Within PBEsol on rescaled r2SCAN geometries, an unsupported Ø 2.1 nm nanowire with [111] axial orientation, made of Al (Fm-3m) (151 atoms per unit cell) (remark: not checked against measurements) is found to have an excess energy over the bulk crystal (0 K) of 0.226 eV/atom and an excess energy per nominal surface area (0 K) of 1.18 J/m². Within GGA-PBEsol, the band of the antisymmetric Si-Cl stretch of Cl bonded to Si (one mode per cell) at the reacting site after the step SiH2Cl2(g) → SiHCl2* + H* (at two neighbouring top atoms (bare Si and bare Si)) on H-terminated Si(111) (apart from the reaction site) (cell area 1.2 nm²) (remark: not checked against measurements; the product may have lower forms; rough, from few k-points) is found to have an infrared intensity (per cell, summed over both in-plane directions) of 130 km/mol. Within r2SCAN meta-GGA, cleavage on the (100) plane of Pt2Si (I4/mmm) (cut between atomic planes 1.97 Å apart, with Pt and Si outermost on both sides) is found to have a density of broken bonds of 34.0 per nm² and a longitudinal elastic stiffness along the plane's normal of 321 GPa. Within PBE0-D3(BJ)//ωB97X-D3(BJ), the gas-phase abstraction Ru(CH2CHCHCH2)(PhEt) + OH → Ru(cyclo[C(CHCH3)CHCHCHCHCH])(CH2CHCHCH2) + H2O (PhEt: ethylbenzene) (remark: the same calculation in ωB97M-V missed its lab check on transition metals' reaction enthalpies) is found to have a reaction enthalpy at 298 K of -120.2 kJ/mol. Within r2SCAN+rVV10//rev-vdW-DF2, SiH overlayer on Mo(111) (surface cell area 1.2 nm²) is found to have a mean formation energy per adsorbate (13.3 per nm², against SiH4(g) and H2(g)) of -1.43 eV and a mean formation energy per adsorbate (14.1 per nm², against SiH4(g) and H2(g)) of -1.32 eV. Within RPBE//r2SCAN+rVV10, the etch step ClF3(g) → Cl (on 1 Co and 1 Si) + 3 F (each on 1 Si) (ClF3 breaking its Cl-F bond) on clean CoSi2(111) surface terminated by a Si-Co-Si trilayer (1.10 nm² surface cell) (remark: not checked against measurements; other bonds change too) is found to have a reaction energy (from the separated reactants to the product) of -9.97 eV. the aqueous [RuO2(OH)(H2O)2]⁺ ion (triangular bipyramid, multiplicity 1) was studied in B3LYP-D4/C-PCM with no outer waters (remark: a closed shell was kept, though an open one is lower), where its bond length from Ru to oxo equals 1.676 Å, its bond length from Ru to hydroxide equals 1.875 Å, its shortest bond length from Ru to water equals 2.062 Å and its longest bond length from Ru to water equals 2.101 Å. Within GGA-PBEsol, rock salt-type AlN:Lu (25% of cations) (stress-free, Al36Lu12N48 SQS supercell, one configuration) (remark: not checked against measurements) is found to have a lattice constant a of 4.260 Å. Within r2SCAN+rVV10, Si_Al at the 180° domain wall parallel to (21-30) in hexagonal wurtzite AlN (inversion domain boundary (IDB*) stepping via migration of its kinks, kink spacing 2½ cells, -2% biaxial strain normal to the polar axis, q = +1, 81 Å² of wall per defect) (remark: not checked against measurements; uncorrected for its images' field, which can attract the wall) is found to have a binding energy to the wall (positive if they attract) of 0.105 eV and a size of its energy difference between the two domains of 0.000 eV. CH2C(C)CCCH(ads) → CH2C(C)C(ads) + CHC(ads) on Ru(10-15) was studied in harmonic transition-state theory on RPBE//rev-vdW-DF2, where its log10 of the forward rate constant in s⁻¹ (200 °C) equals 0.6, its log10 of the forward rate constant in s⁻¹ (300 °C) equals 2.8, its log10 of the forward rate constant in s⁻¹ (400 °C) equals 4.3 and its log10 of the backward rate constant in s⁻¹ (300 °C, per site at unit coverages) equals -2.6. Within ωB97M-V/C-PCM//B3LYP-D4, the aqueous cleavage of the Si-N bond of SiH(OH)2-NHSiH3 (a cluster model of silicon nitride) by HF2⁻ (3 further explicit waters, etchant at 1 mol/L, associative path) (remark: this method missed its lab check; ωB97M-V's Si-N barriers are far below those from measured etch rates) is found to have a Gibbs energy barrier at 25 °C (largest rise from the reactants or any minimum reached first) of 60.3 kJ/mol and a log10 of the Eyring rate per bond in s⁻¹ (25 °C, 1 mol/L of etchant) of 2.2. Within LAK on r2SCAN geometries, Si3Ge (P-4m2) doped with tin to 7.5×10²⁰ cm⁻³ (6.25% of the germanium sites) (periodically doped ordered alloy, neutral impurities, r2SCAN cell parameters from before doping, excluding SOC) (remark: not checked against measurements) is found to have an energy of the conduction valley at 0.33 of the way from Γ to Z relative to the band edge (undoped host) of 0.156 eV and a change on doping in the energy of the conduction valley at 0.33 of the way from Γ to Z relative to the band edge of 0.004 eV. Within HSE06 on r2SCAN+rVV10 geometries, a free-standing (210) film of 3 cation layers cut from antipolar orthorhombic (Pbca) ZrO2 (indexed on a 10.1 × 5.3 × 5.1 Å cell, bare) (remark: not checked against measurements) is found to have an energy of the crystal that it was cut from relative to the bulk monoclinic (P21/c) phase of 55.1 meV per cation. the C11b MoSi2(110) / C11b WSi2(110) junction (from bottom to top, strain no more than 0.2%, close-packed rows aligned) was studied in PBEsol+SOC + Landauer transport (remark: the same calculation in r2SCAN missed its lab check on sharp joins of pure metals; an idealized interface; sensitive to the cell, as the crystal has few channels), where its specific resistance equals 1.49 fΩ m², its mean electron reflection probability (incident from the lower MoSi2) equals 11.5 %, its mean electron reflection probability (incident from the upper WSi2) equals 20.2 % and its Landauer conductance per area equals 0.1064 ×10¹⁵ S/m². fcc Rh(111) with a p(1×1) H overlayer at 1 ML coverage (1×1 surface unit cell) was studied in r2SCAN meta-GGA (remark: not checked against measurements; the layer's order was imposed; the layer has no moiré or disorder to scatter from), where its fraction of electrons reflected into another band equals 0.36. A Ga atom (bonded to 4 O; 3.88 Å from the defect) at an O vacancy holding one H (charge -1; as H on metal; the missing O was bonded to 1 In and 2 Ga; nearest metals Ga at 1.9 Å, In at 2.0 Å, Ga at 2.4 Å, Ga at 3.4 Å and Ga at 3.6 Å) in a-In-Ga-O (cation ratio In:Ga = 1:5) was studied in LAK on r2SCAN geometries (remark: such values missed their lab check; a learned potential made the glass; metals trap two of the electrons, and in HSE06 such forms are almost never as stable as charge +1), where its quadrupole coupling C_Q of ⁷¹Ga equals 25.9 MHz.